Calculated properties

| compound | case | functional | remark | adsorption energy before reaction (negative if bound) [eV] | reaction energy (from the separated reactants to the separated products) [eV] | reaction energy (from the separated reactants to the adsorbed products, before desorption) [eV] | desorption energy of the gaseous product [eV] |
|---|---|---|---|---|---|---|---|
| α-cristobalite SiO2(101) with a single-silanol surface concentration of 4.9 × 10¹⁴ cm⁻² | reaction O-WF5* + glycol → O-WF4(OCH2CH2OH)* + HF (co-reactant's ligand exchange; following O-H* + WF6 → O-WF5* + HF; the grafted W is bonded to one O of the surface), 1.63 nm² cell | HSE06-D3(BJ)//r2SCAN+rVV10 with a ωB97M-V cluster correction | not checked against measurements | -1.07 | -0.49 | -0.99 | 0.50 |